DFT results

| crystal | space group | case | theory | remark | result |
|---|---|---|---|---|---|
| a 6-atom Sn cluster on Ir(111) | - | lowest flat-lying form | r2SCAN+rVV10 | - | shortest Sn-Sn distance within the cluster 3.07 Å; shortest distance to a surface Ir atom 2.61 Å; net Bader charge on the cluster 3.14 e; net Hirshfeld spin moment on the cluster 0.0 μB; adhesion energy against the free cluster frozen in this shape (positive if bound) 19.60 eV |
| bare zinc-blende ZnS(110) | - | surface Zn atom (bonded to 3 S, and to O of the adsorbate; 0.3 Å below the adsorbate-free surface's top heavy atom) beside intact adsorbed acetic acid, coverage 0.82 per nm² | r2SCAN+rVV10 | - | shortest bond length Zn-S 2.29 Å; longest bond length Zn-S 2.33 Å; bond length Zn-O (to the adsorbate) 2.04 Å |
| sinoite (disilicon dinitride oxide) | - | complex of C substituting for N and C substituting for N, q = +2 | r2SCAN meta-GGA | - | Bader charge of N (mean over 2 atoms 3.7 Å from the defect's centre) -2.29 e; Bader charge of N (one atom 4.0 Å from the defect's centre) -2.30 e; Bader charge of Si (one atom 4.2 Å from the defect's centre) 3.07 e; Bader charge of O (one atom 4.3 Å from the defect's centre) -1.62 e; Bader charge of Si (one atom 5.5 Å from the defect's centre) 3.11 e; Bader charge of N (one atom 6.1 Å from the defect's centre) -2.31 e |
| (101) surface of α-cristobalite SiO2 with a single-silanol density of 4.9 nm⁻² | - | O atom (in CH3AlClO3; bonded to H and O; accepting an H bond from O, donating an H bond to O) of the adsorbed product of the step O-AlMeCl* + O3 → O-AlCl(CH2-OOOH)* (earlier: AlMe2Cl monomer binds at O-H and loses Me as CH4), surface coverage 0.61 nm⁻² | PBEsol ΔSCF on r2SCAN+rVV10 geometries | not checked against measurements; the product may have lower forms; less sure, as electrons probably drifted into a level that the hole pulls down | core-level O 1s binding-energy shift (relative to O bonded to O in gaseous O3) -2.40 eV |
| amorphous In-Ga-Zn oxide (In:Ga:Zn = 1:4:1) | - | mean spectrum of 8 random O atoms, defect-free, quenched sample 8, 1 eV broadening, energy scale calibrated to ZnO's measured peak | r2SCAN with a full core hole | such values missed their lab check; a learned potential made the glass | onset of the O K-edge absorption (where the cross-section reaches 0.25 Mb) 532.60 eV; centroid of the O K-edge absorption (over 528 to 548 eV) 538.74 eV; peak energy of the O K-edge absorption (1st of 2 peaks) 534.8 eV; peak energy of the O K-edge absorption (2nd of 2 peaks) 538.2 eV |
| Si-H cleavage reaction between the OH⁻ anion and SiGe in aqueous media (cluster model: SiH(GeH3)F-H) | - | associative pathway, 3 additional explicit waters, etchant concentration 1 mol/L | ωB97M-V/C-PCM//B3LYP-D4 | this method missed its lab check; the change with temperature is unreliable; rough, as its top isn't a saddle | log10 of the Eyring rate per bond in s⁻¹ (80 °C, 1 mol/L of etchant) 5.1 |
| reaction Mo(PhMe)2* → Mo(PhMe)* + PhMe* on Mo(110) precovered with 9.1 H per nm² | - | supercell area of 1.75 nm² | RPBE//rev-vdW-DF2 | the path may rise further; only an estimate, as no saddle converged; the reactant is unbound in this method, so this means little | activation barrier from the adsorbed reactant 0.69 eV |
| N on O's site with added H near the interface of amorphous SiO2 on amorphous InGaZnO4 (model 2) | - | 1.8 Å into the amorphous SiO2 from interface 1 | HSE06 hybrid DFT | one site in one model; the passivant doesn't stay bonded at the defect; includes a wider rearrangement of the stack; an unsure charge correction; not checked against measurements | binding energy (positive if bound) relative to interstitial H 5.0 Å into the amorphous SiO2 (Fermi level at the VBM of amorphous InGaZnO4) 1.57 eV |
| Si2H6 on the Si-terminated (10-12) surface of NbSi2 precovered with 9.1 Cl/nm² | - | supercell area of 1.53 nm² | r2SCAN+rVV10//rev-vdW-DF2 | the layer has a lower arrangement that the search missed; the search may have missed a lower arrangement of the layer; may include a further rebuilding of the surface; a rough estimate, and no saddle | energy to press the molecule through the layer, relative to the gas 1.89 eV |
| reaction TiCpCl3* + H* → TiCpCl2* + HCl* on Al-terminated Al3Ti(110) precovered with 17.1 H per nm² | - | supercell area of 1.4 nm² | RPBE//rev-vdW-DF2 | the layer rearranges into a higher form than its reference, and a lower one may exist; the search may have missed a lower arrangement of the layer | activation barrier from the separately adsorbed reactants 2.18 eV |
| Ge-Ge + 2F complex at a regular bond near the nitrided GeO2/Ge(001) interface | - | 1.1 Å from interface 2 on the Ge side | HSE06 hybrid DFT | one site in one model; one charge is only metastable; includes a wider rearrangement of the stack; this method missed its lab check | transition level above valence band of Ge (+2/0) -0.26 eV; transition level above valence band of Ge (+1/0) -1.01 eV; transition level above valence band of Ge (0/-2) 1.03 eV |
| tetragonal copper dialuminide | I4/mcm | suspended (101)-oriented film, 0.75 nm in thickness,, 12 atomic planes, both surfaces ending in Al 0.34 Å above the adjacent Cu plane as cut, ordered N overlayer adsorbed on the upper surface at a coverage of 4.3 atoms nm⁻² | r2SCAN meta-GGA | this method missed its lab check on elements' work functions; partly reconstructed from the ideal cut | work function (mean of the top and bottom faces) 4.38 eV |
| hexagonal niobium nitride | P-6m2 | one Cl atom captured by the N monovacancy, Cl coordination: 6 Nb + 8 N, incl. E_f of the N vacancy, μ_Cl from Cl2(g), μ_N from elemental N | PBEsol on rescaled r2SCAN geometries | not checked against measurements | solution energy (without zero-point energy) 4.31 eV; solution energy (with zero-point energy from r2SCAN) 4.37 eV |
| [Ca(C4H5O6)(H2O)7]⁺(aq) | - | square antiprismatic, singlet, ligand bound by 1 carboxyl O, protonated at alcohol O ×2 and carboxyl O; ligand, in any protonation state: L-tartrate | ωB97M-V/SMD//B3LYP-D4 with no outer waters | - | intrinsic atomic orbital charge on Ca 1.75 e; intrinsic atomic orbital charge on the L-tartrate ligand -0.78 e; mean intrinsic atomic orbital charge per water ligand 0.01 e; intrinsic atomic orbital charge on the most positive H 0.437 e |
| 4H-silicon carbide | - | Tc substituting for Si, 4H polytype, charge 0, spin 1/2, on the quasi-cubic site of Si, about C1 symmetry, nucleus: Si with 4 C at 1.88 to 1.90 Å, 3.02 Å from the atom with the most spin | PBEsol on HSE06 geometries | - | net spin on the atom (in its Voronoi cell) 0.019 electrons |
| theta-alumina | - | H interstitial, charge -1, Cs symmetry, local vibrational mode: the highest of 3, an asymmetric Al-H-Al stretch | RPBE at r2SCAN's lattice | - | harmonic wavenumber 2036 cm-1 |